## Al4 Ca1 O8 Pb1 (Imm2, No. 44), (211) surface plane
r2SCAN results
specific surface energy: 1.5 J m⁻²

## Cd1 Cu2 O4 Si1 (I-4, No. 82), (130) surface plane
r2SCAN results
remark: perhaps lowered by a distortion
specific surface energy: 0.3 J m⁻²

## Al2 Ga2 La1 (I4/mmm, No. 139), (112) surface plane
r2SCAN results
specific surface energy: 0.8 J m⁻²

## L12 TiPt3 (Pm-3m, No. 221), (111) surface plane
r2SCAN results
specific surface energy: 1.8 J m⁻²

## Al1 Co4 Fe3 (Im-3m, No. 229), (110) surface plane
r2SCAN results
specific surface energy: 2.6 J m⁻²

## WMo (Cmmm), (201) surface
r2SCAN results
specific surface energy: 3.7 J m⁻²

## Ba1 O6 Sn1 Sr1 Zr1 (P4/nmm, No. 129), (110) surface plane
r2SCAN+rVV10 results
specific surface energy: 1.4 J m⁻²

## Ba3 O6 Se1 (C2/m, No. 12), (010) surface plane
r2SCAN+rVV10 results
specific surface energy: 0.8 J m⁻²